Calculations on monoclinic Au2 Bi2 Cs3 Rb1 (Pm) with r²SCAN+SOC yield an electron effective mass of 0.25 m_e.
With PBEsol+D3(BJ), we obtain for trigonal B1 Ga2 P3 (P3m1) an electron effective mass of 0.37 m_e.
With DFT-LDA, we obtain for tetragonal Be1 Cd1 Ge2 P4 (I-4) (remark: doubtful) an electron effective mass of 0.39 m_e.
With GGA-PBEsol, we obtain for monoclinic Al1 In1 N4 Sc2 (Pm) an electron effective mass of 0.25 m_e.